Cs2PbF2Br4 (I4/mmm) (on the lattice of Cs2PbF2Cl4) was studied in DFT-HSE06, where its calculated direct gap E$_{g}$,dir equals 1.845 eV.
Within evGW0@r²SCAN, the lead zinc telluride PbZnTe$_{2}$ (R3m) (+2% biaxial strain parallel to (0001)) is found to have a calculated direct gap E$_{g}$,dir of 1.410 eV.